Within r²SCAN+rVV10, Li2SrAs2 (P4/mmm, #123) is found to have a magnetic moment per atom of 0.00 μB per atom.

Within r²SCAN+rVV10, YBiO2Br2 (P4mm, #99) is found to have a magnetic moment per atom of 0.00 μB per atom.

Within r2SCAN, MnCo2B (Pnma, #62) is found to have a magnetic moment per atom of 1.47 μB per atom.

CeIn6Ga (Fm-3m) was studied in r2SCAN, where its magnetic moment per atom equals 0.15 μB per atom.

Within r²SCAN+rVV10, Li3TeI (P21/m) is found to have a magnetic moment per atom of 0.00 μB per atom.

Within r2SCAN, FeBe2H6 (Fm-3m, #225) is found to have a magnetic moment per atom of 0.00 μB per atom.

TaGeB (Cmcm, #63) was studied in PBE, where its magnetic moment per atom equals 0.00 μB per atom.

Zn(SCN)2 (I-4, #82) was studied in r2SCAN, where its magnetic moment per atom equals 0.00 μB per atom.

Within r²SCAN+U+rVV10, VBrCl (Pbcm) is found to have a magnetic moment per atom of 0.00 μB per atom.

MgF2 (Fd-3m) was studied in PBE, where its magnetic moment per atom equals 0.00 μB per atom.

Within r²SCAN+rVV10, Cs7SbTe (F-43m, #216) is found to have a magnetic moment per atom of 0.00 μB per atom.

Ta4C2N (R-3m) was studied in r2SCAN, where its magnetic moment per atom equals 0.00 μB per atom.